Ge(100)-(2×1), with one H on each dimer atom, etch step (*Ge)2(*GeH)GeF + F2(g) → (*Ge)2GeF2 + *GeHF (F2 breaking the Ge-Ge dimer bond), 1.28 nm² cell / r2SCAN+rVV10 / ΔE_ZPE for forming the product from the separated reactants 0.05 eV